DFT results

We ran r2SCAN+SOC on Ta3Ti2W3 (Immm) (+1.6% uniaxial strain along [001], other dimensions held) and found that its DOS near E_F (about ±0.2 eV) is 0.975 states/eV per atom. When Ga4Al2As3Bi3 (P3m1) (strained +3.6% in shear between [11-20] and [0001]) is calculated with r2SCAN meta-GGA, the mean NN distance is 2.540 Å, the shortest Bi–neighbor distance in the first coordination shell is 2.655 Å and the distance from bismuth to the furthest atom in its first coordination sphere is 2.747 Å.